DFT results

Ni6PtCo (P4/mmm, #123) | MACE-MPA-0 (machine-learned potential) | arithmetic mean of the Voigt and Reuss shear moduli 100.1 GPa | aggregate Young's modulus Y (VRH) 261.0 GPa | elastic stiffness constant C11 309.5 GPa | elastic stiffness constant C12 179.9 GPa | elastic stiffness constant C13 176.6 GPa | elastic stiffness constant C33 309.7 GPa
zinc blende MgTe | PBE | arithmetic mean of the Voigt and Reuss shear moduli 12.51 GPa | aggregate Young's modulus Y (VRH) 33.45 GPa | elastic stiffness constant C11 44.35 GPa | elastic stiffness constant C12 29.06 GPa | elastic stiffness constant C44 17.40 GPa
Mn2CoO3 (P-3m1) | rigid-ion Morse (force field) (remark: doubtful: it relaxed to a cell whose proportions differ from the given one's by over 8%) | arithmetic mean of the Voigt and Reuss shear moduli 80.42 GPa | aggregate Young's modulus Y (VRH) 201.9 GPa | elastic stiffness constant C11 243.4 GPa | elastic stiffness constant C12 86.89 GPa | elastic stiffness constant C13 81.60 GPa | elastic stiffness constant C33 251.2 GPa
Pb7Pt4Sb (R3, #146) | PET-MAD-S 1.6 (machine-learned potential) | arithmetic mean of the Voigt and Reuss shear moduli 12.72 GPa | aggregate Young's modulus Y (VRH) 36.13 GPa | elastic stiffness constant C11 90.95 GPa | elastic stiffness constant C12 68.82 GPa | elastic stiffness constant C13 64.41 GPa | elastic stiffness constant C33 107.7 GPa